cluster of 5 palladium atoms on an octahedrally coordinated (1T) HfS2 monolayer, adsorbed without reacting with the surface by r2SCAN+rVV10 (remark: this method missed its lab check) -> energy of the non-flat (heaped or upright) geometry referenced to the flat-lying geometry 1.19 eV
Fe_6 on a bare (110)-oriented rutile TiO2 substrate, adsorbed without reacting with the surface by rev-vdW-DF2 (remark: the same calculation in r2SCAN+rVV10 missed its lab check; depends on the slab's thickness; the flat form isn't level) -> energy of the non-flat (heaped or upright) geometry referenced to the flat-lying geometry -0.32 eV
Mn ad-cluster of 5 atoms on Ti(0001), adsorbed without reacting with the surface by r2SCAN+rVV10 (remark: this method missed its lab check; a larger cell may hold a lower, longer shape; the slab's magnetism may be an artefact; its magnetic state differs between methods) -> energy of the non-flat (heaped or upright) geometry referenced to the flat-lying geometry 1.02 eV
a 5-atom Bi cluster on Ir(111), unreacted with the surface by RPBE (remark: the same calculation in r2SCAN+rVV10 missed its lab check; a larger cell may hold a lower, longer shape) -> energy of the non-flat (heaped or upright) geometry referenced to the flat-lying geometry 2.67 eV